We ran r2SCAN on Bi2Ba3O7 in #139 and found that its Ba 5p orbital occupancy per atom is 5.9, its centroid of the occupied Ba 5p PDOS (E_F = 0) is -12.84 eV, its Bi 6s orbital occupancy per atom is 1.4, its centroid of the occupied Bi 6s PDOS (E_F = 0) is -9.10 eV, its Bi 6p orbital occupancy per atom is 1.2 and its centroid of the occupied Bi 6p PDOS (E_F = 0) is -5.25 eV.
When Ca6ZnGa in I4/mmm is calculated with r2SCAN, the Zn 3d orbital occupancy per atom is 10, the centroid of the occupied Zn 3d PDOS (E_F = 0) is -7.25 eV, the Ga 4s orbital occupancy per atom is 1.7, the centroid of the occupied Ga 4s PDOS (E_F = 0) is -5.75 eV, the Ga 4p orbital occupancy per atom is 3.6 and the centroid of the occupied Ga 4p PDOS (E_F = 0) is -1.19 eV.